When GeN (space group Cmc2_1) is calculated with r²SCAN, the magnetization M is 0.00 μB/atom.
We ran r2SCAN+U on Co2(TeO3)F2 (space group Pnma) and found that its magnetization M is 0.00 μB/atom.
When cobalt(III) oxide (space group R-3c) is calculated with r2SCAN+U, the magnetization M is 0.00 μB/atom.
When Ca4LiNaSb2O2 (space group P4/mmm) is calculated with r2SCAN+rVV10, the magnetization M is 0.00 μB/atom.
We ran r2SCAN+rVV10 on Nb3TeIBr3Cl3 (space group P3m1) and found that its magnetization M is 0.00 μB/atom.
When Lu3ZrHgTl3 (space group R-3m) is calculated with r²SCAN, the magnetization M is 0.00 μB/atom.
We ran r2SCANh on SrAl13Bi3Sb10Te (space group P3m1) and found that its magnetization M is 0.00 μB/atom.
We ran r²SCAN on orthorhombic cobalt ditelluride (space group Pnnm) and found that its magnetization M is 0.33 μB/atom.
When NbTi6Gd9O28 (space group Pm) is calculated with r²SCAN (remark: the magnetic order is undecided), the magnetization M is 0.16 μB/atom.
When Zr12O23 (space group P1) is calculated with r²SCAN, the magnetization M is 0.00 μB/atom.
When HfGaNI (space group Cmcm) is calculated with r2SCAN+rVV10, the magnetization M is 0.00 μB/atom.
When scacchite (manganese(II) chloride) (space group R-3m) is calculated with r2SCAN+U+rVV10, the magnetization M is 0.00 μB/atom.
We ran PBE0 on ZnLuRbF6 (space group Imma) and found that its magnetization M is 0.00 μB/atom.
When Cu3AlTe4 (space group Pmn21) is calculated with r²SCAN, the magnetization M is 0.00 μB/atom.
We ran r²SCAN on Au3Sc3Sb4 (space group I-43d) and found that its magnetization M is 0.00 μB/atom.
We ran r²SCAN on BiNi5La12 (space group Immm) and found that its magnetization M is 0.00 μB/atom.
We ran r2SCAN+U on V3CaO8 (space group P2_1/m) (remark: the magnetic order is undecided) and found that its magnetization M is 0.08 μB/atom.
When LiMnF3 (space group R-3) is calculated with r2SCAN+U, the magnetization M is 0.00 μB/atom.
We ran r²SCAN on CsGeSb (space group Pnma) and found that its magnetization M is 0.00 μB/atom.
When Ge2SeS (space group R3m) is calculated with HSE06, the magnetization M is 0.00 μB/atom.
We ran r²SCAN on SnAlScBeO6 (space group Pna2_1) and found that its magnetization M is 0.00 μB/atom.
We ran PBEsol on Al2SiO5 (space group I41/amd) and found that its magnetization M is 0.00 μB/atom.
We ran r²SCAN on Ga4InZn3Cd2As5S5 (space group Pmm2) and found that its magnetization M is 0.00 μB/atom.
When W15Te6Se10S14 (space group P3) is calculated with HSE06+D3, the magnetization M is 0.00 μB/atom.